| compound | method | remark | adatom migration barrier for hopping in the most favorable direction [eV] | Ea for hopping along the second-fastest diffusion direction [eV] | barrier for replacement of a surface-layer atom by the adatom (exchange process) [eV] |
|---|---|---|---|---|---|
| Cu(110) with a single Cu adatom | RPBE | the same calculation in r2SCAN+rVV10 missed its lab check on barriers | 0.270 | 1.036 | 0.319 |